Calculated properties

DFT-r2SCAN run on monoclinic AlAgIrLa₂ [P2₁/m, #11] finished: C46 = 7.0 GPa